CN5Nb5W (space group Cm), neutral V_Nb defect (site 1 of 5), 36-atom cell, from the pure elements / MS1 (remark: doubtful: it includes the strain energy of another functional's geometry) / defect formation enthalpy ΔH_f: 2.5 eV
Sc4Ru3Fe (space group I4/mmm), (100) surface, 4.5 Å film / HSE06 / calculated band gap E_g: 0.0 eV
Pt2Cu13 (space group P-1), (001) surface, 10.9 Å film / PET-OMAD-S (machine-learned potential) / γ_surf: 1.9 J m⁻²
LiSe2Zr (space group P-3m1) / PET-OMAD-S (machine-learned potential) / cell volume per atom: 19 Å^3/atom
CuScSrTe3 (space group P21/m), (010) facet, 6.3 Å film / optB88-vdW (remark: doubtful: it includes the strain energy of another functional's geometry) / γ_surf: 0.8 J m⁻²
CsO4OsRb (space group I-4), (100) facet, 6.6 Å film / HSEsol+SOC / calculated lowest direct bandgap: 2.524 eV
S4Sn3Te4V (space group P3m1), Sb_S defect (site 4 of 4), 1 in 12 / PBEsol+DMFT (remark: doubtful: the cells may differ in a second way, such as a distortion that only some of them made, so their differences needn't come from the stated change) / maximum long-time d-shell magnetic moment in the paramagnetic phase: 1.481 μB / largest instantaneous d-electron local moment: 2.294 μB
BrClO4U2, two-dimensional structure / r2SCAN / ionization energy: 6.7 eV
TiSnSe4 (space group P-3m1), Sb substituting for Ti, 1 in 6 / r2SCAN+D3(BJ)+SOC / energy of substitution: 3.2 eV
F6GaNiTl (space group P312), neutral O_i defect, 27-atom cell, from the pure elements / r2SCAN / defect formation enthalpy ΔH_f: 2.2 eV
Pt2SrZn4 (space group P42/mnm), (100) facet, 11.5 Å film / r2SCAN / calculated band gap E_g: 0.0 eV
Al2AsIn2Sb3 (space group P1), (010) facet, 11.0 Å film / HSE06 / calculated lowest direct bandgap: 1.425 eV
NbRuAl2 (space group P4/mmm) / PBEsol / average DOS within approximately ±0.4 eV of the Fermi level: 0.583 states/eV per atom / arithmetic mean of the Voigt and Reuss shear moduli: 98.46 GPa / Young's modulus E in the Hill approximation: 249.3 GPa / elastic constant C11: 314.8 GPa / elastic constant C12: 103.7 GPa / elastic constant C13: 130.2 GPa
potassium trifluorostannate(II) (space group P21/m), Na_K defect, 1 in 6 / HSE06 / energy of substitution: 0.4 eV
RuOsTe4 (space group P2/m), (110) surface, 9.6 Å film / PBEsol / ionization energy: 4.5 eV
Al2GaZr (space group P4/mmm), Hf_Zr defect, 1 in 8 / WC (remark: doubtful: it includes the strain energy of another functional's geometry) / energy of substitution: 0.4 eV
Al3Pt4Sc (space group R-3m), (11-20) facet, 8.6 Å film / MACE-MPA-0 (machine-learned potential) / γ_surf: 1.2 J m⁻²
Ag2Pt3 (space group P-3m1) / r2SCAN+rVV10 / average DOS within approximately ±0.4 eV of the Fermi level: 0.762 states/eV per atom
AlFeSi (space group I4mm) / TM / average DOS within approximately ±0.4 eV of the Fermi level: 0.207 states/eV per atom / spin polarization near E_F: 56.40 % / maximum atom-resolved spin moment: 1.096 μB
AgCo2Cu (space group R-3m), (11-20) facet, 5.2 Å film / r2SCAN / γ_surf: 1.6 J m⁻²
Co3Si (space group Pmmn), (100) surface, 4.0 Å film / r2SCAN / average nearest-neighbor distance: 2.396 Å / distance between the top and bottom atomic planes of the slab: 2.255 Å / separation of the closest pair of atoms: 2.371 Å
β-molybdenum digermanide (space group I4/mmm), Lu_Mo defect, 1 in 9 / PBEsol / average DOS within approximately ±0.4 eV of the Fermi level: 0.303 states/eV per atom
Hg2Mg2SSe3 (space group Pm) / PET-OMAD-S (machine-learned potential) / shear sound speed (polycrystalline): 1.537 km s⁻¹ / Debye temperature from elastic constants: 173.2 K
NNb8 (space group P42/mnm) / OFR2 / average DOS within approximately ±0.4 eV of the Fermi level: 0.908 states/eV per atom
GaSn2Y2 (space group C2/m) / MACE-MPA-0 (machine-learned potential) / arithmetic mean of the Voigt and Reuss shear moduli: 31.91 GPa / Young's modulus E in the Hill approximation: 81.21 GPa / Poisson's ratio (Voigt–Reuss–Hill average): 0.272 / polycrystalline longitudinal sound velocity: 4.051 km s⁻¹ / shear sound speed (polycrystalline): 2.266 km s⁻¹ / Debye temperature from elastic constants: 253.8 K
Ba3Pb5 (space group Cmcm), Ga_Pb defect (11-fold site), 1 in 20 / HSE06 / energy of substitution: 0.2 eV
ordered NbSe1.5Te0.5 (space group P-6m2), As_Te defect, 1 in 6 / HSE06+D3(BJ) (remark: doubtful: it includes the strain energy of another functional's geometry) / energy of substitution: 0.7 eV
Ti2CuAl4 (space group R3m), (11-20) surface, 7.0 Å film / HSE12 (remark: doubtful: it includes the strain energy of another functional's geometry) / γ_surf: 1.4 J m⁻²
ilmenite-type magnesium titanate / M06-2X / calculated largest energy gap near the Fermi level: 8.777 eV / calculated occupied-unoccupied gap: 8.777 eV [observed: band gap 3.7 eV (geikielite)]
Bi2NiO6 (space group Pnnm), neutral Ni_i defect, 36-atom cell / r2SCAN (remark: doubtful) / average DOS within approximately ±0.4 eV of the Fermi level: 0.215 states/eV per atom / spin polarization near E_F: 5.60 % / total spin moment m_s of the cell: 3.679 μB / maximum atom-resolved spin moment: 1.659 μB
Bi4Pt3Te2 (space group P31m), I_Te defect, 1 in 6 / HSE06 / energy of substitution: 0.4 eV
TaCoRu (space group Imma) / PBEsol / cell volume per atom: 14 Å^3/atom